First-principles data

SiH3SiH bound to the Si-terminated (210) face of TiSi (unit cell with b < c < a) by RPBE//rev-vdW-DF2 (remark: the same calculation in rev-vdW-DF2 missed its lab check) -> formation energy (against SiH4(g) and H2(g)) -0.36 eV
Ru(CH3NC(CH3)NCH2)(Me-amd)(CO)2 adsorbed on Ru(0001), Me-amd: N,N'-dimethylacetamidinate by rev-vdW-DF2 (remark: this method missed its lab check; some starts fell apart, so it may be short-lived) -> formation energy (against Ru(s), CH4(g), NH3(g), H2O(g) and H2(g)) 8.56 eV
fluorine interstitial (F_i) in a-InGaZnO4 quenched at a rate of 3 K/ps, at a site where it rests at charge -1 as a fluoride ion, with F bonded to In at 2.15 Å, In at 2.24 Å, In at 2.29 Å, Fermi level at the conduction band minimum, against ½F2 by HSE06 (remark: a learned potential made the glass; not checked against measurements; one site in one model) -> formation energy (charge -1) -3.08 eV
CH3CH2CH/TiN(100) with mixed N/Ti termination by RPBE//rev-vdW-DF2 (remark: the same calculation in rev-vdW-DF2 missed its lab check) -> formation energy (against CH4(g) and H2(g)) 4.09 eV
Si-terminated hexagonal MoSi2(10-11) with adsorbed SiBr2N(CH3)2 by optB88-vdW//rev-vdW-DF2 (remark: the same calculation in rev-vdW-DF2 missed its lab check) -> formation energy (against CH4(g), NH3(g), SiH4(g), HBr(g) and H2(g)) -1.68 eV
SiHBr adsorbed on Si-terminated ZrSi2(021) (axes c < a < b) by RPBE//rev-vdW-DF2 (remark: the same calculation in rev-vdW-DF2 missed its lab check) -> formation energy (against SiH4(g), HBr(g) and H2(g)) -1.15 eV
CHOH adsorbed on the Ir(211) surface by RPBE//rev-vdW-DF2 (remark: the same calculation in rev-vdW-DF2 missed its lab check) -> formation energy (against CH4(g), H2O(g) and H2(g)) 1.10 eV
SiFN(CH3)2 adsorbed on Si-terminated NiSi2(111) by rev-vdW-DF2 (remark: this method missed its lab check) -> formation energy (against CH4(g), NH3(g), SiH4(g), HF(g) and H2(g)) -0.53 eV
cyclo[CCCCHCH(O)CH](ads) on Mo(110) by rev-vdW-DF2 (remark: this method missed its lab check; some starts fell apart, so it may be short-lived) -> formation energy (against H2O(g), CH4(g) and H2(g)) 5.74 eV
SiH3SiH2/NiSi(111) (Ni/Si termination, Cp precoverage 1.9 nm⁻²), 1.54 nm² cell by RPBE//rev-vdW-DF2 (remark: the same calculation in rev-vdW-DF2 missed its lab check on clean surfaces) -> formation energy (against SiH4(g) and H2(g)) -0.38 eV
Ta(NH)Cl(ads) on nitrogen-terminated ε-TaN(10-11) by r²SCAN+rVV10//rev-vdW-DF2 (remark: the same calculation in rev-vdW-DF2 missed its lab check) -> formation energy (against Ta(s), HCl(g), NH3(g) and H2(g)) -3.52 eV
interstitial O in amorphous In-Ga-Zn oxide (In:Ga:Zn = 4:1:1), at a site where it rests at charge 0 as a peroxide ion, with O bonded to Zn at 2.01 Å, In at 2.21 Å, In at 2.65 Å, and O bonded to In at 2.20 Å, In at 2.26 Å, Fermi level at the conduction band minimum, against ½O2 by HSE06 (remark: a learned potential made the glass; not checked against measurements, and a related check on crystals missed; a single hole may be bound too weakly; one site in one model; includes a lasting rearrangement of the glass) -> formation energy (charge -1) 0.42 eV